crystal  symmetry  system  functional  average volume per atom [A^3/atom]
cubic PbKCl₃  -  -  r2SCAN  36.0
hexagonal WTaN₂  P6̄m2, hexagonal  biaxial ε_∥ = -1.5%, (101̄0) plane  PBEsol  10.2
tetragonal Rh₂YSi₂  I4/mmm, tetragonal  pressurized to 4 GPa  r2SCAN  15.9
trigonal Al₂ScN₃  P3m1, trigonal  -  LDA  11.4